{"compound": "bare monoclinic HfO2(001)", "system": "Si atom (in C3H9Si; bonded to 3 C, and to O of the surface) of reacted SiMe3(NHSiMe3) (split into C3H10NSi (on Hf) and C3H9Si (on O)), coverage 0.95 per nm²", "method": "r2SCAN+rVV10", "remark": "the surface is metastable, as it has a lower form; other products may be lower", "d_min(Si–C) [Å]": 1.85, "distance from Si to its farthest bonded C neighbor [Å]": 1.87, "Si–O(surf) bond length [Å]": 1.69, "Δz above the uppermost heavy atom of the adsorbate-free surface [Å]": 1.7}